First-principles data

| crystal | symmetry | case | functional | remark | surface energy σ [J/m^2] |
|---|---|---|---|---|---|
| Zr2Rh | I4/mcm | (101) surface, 8.4 Å film | r2SCAN | - | 1.82 |
| NiTi martensite (010) | - | 6.0 Å slab | EAM (force field) | - | 1.63 |
| tetragonal MgIn3 (100) | I4/mmm, no. 139 | 11.5 Å slab | PBE | - | 0.43 |
| orthorhombic disilicon dinitride oxide (Si2N2O) | Cmc2_1, no. 36 | (110) facet, 14.2 Å slab | PET-OMat-S+D3(BJ) (machine-learned potential) | - | 2.12 |
| GeSiO4 | P-421m | (100) surface, 4.4 Å film | PET-OMat-S (machine-learned potential) | - | 0.22 |
| hexagonal SrLa (11-20) | P-6m2, no. 187 | 15.4 Å slab | PBEsol | - | 0.57 |
| rhombohedral TaCu (11-20) | R-3m, no. 166 | 5.6 Å slab | ADP (force field) | - | 2.23 |
| tetragonal BeSnP2 (110) | I-42d, no. 122 | 5.7 Å slab | r²SCAN+D3(BJ) | - | 1.21 |
| AlSb | F-43m | (110) surface, 13.1 Å film | SevenNet-l3i5+D3(BJ) (machine-learned potential) | - | 0.68 |
| hexagonal RhCo (11-20) | P-6m2, no. 187 | 5.2 Å slab | PBEsol | - | 2.76 |
| orthorhombic Ta2VC3 (010) | Immm, no. 71 | 10.9 Å slab | PBEsol | - | 1.70 |
| w-indium nitride (10-10) | - | 15.5 Å slab | PBEsol | doubtful: it includes the strain energy of another functional's geometry | 1.38 |
| orthorhombic W2MoSi6 (001) | C222, no. 21 | 13.2 Å slab | vdW-DF-C09 | doubtful: it includes the strain energy of another functional's geometry | 2.52 |
| monoclinic Pb5SnSe6 (010) | C2/m, no. 12 | 6.4 Å slab | PET-OMAD-S (machine-learned potential) | - | 0.59 |
| InGa4Sb5 | R3m | (11-20) surface, 6.7 Å film | PBE | - | 0.42 |
| trigonal Ni2In3 (0001) | P-3m1, no. 164 | 5.3 Å slab | PBEsol | - | 1.14 |